When tetragonal Sr$_{3}$Ti$_{2}$O$_{7}$(001) grown on hexagonal InN(10$\bar{1}$0) is calculated with r2SCAN+rVV10, the interface separation energy is 1.06 J m-2, the d$_{min}$ (film–substrate) is 2.20 Å and the interface dipole potential is -2.22 eV.